Computed values

K4NaAgCl6 (Cmmm), +2.25% [010]/[001] shear strain by revPBE+D3(BJ) → computed smallest direct gap 3.652 eV